| compound | system | method | remark | splitting energy into 3-atom + 2-atom adsorbed clusters [eV] |
|---|---|---|---|---|
| a 5-atom Ti cluster on Rh(111) | lowest form found, unreacted with the surface | DFT (PBEsol) | the same calculation in r2SCAN+rVV10 missed its lab check; a larger cell may hold a lower, longer shape; rests on an intact structure that is metastable against reacting with the surface | -1.03 |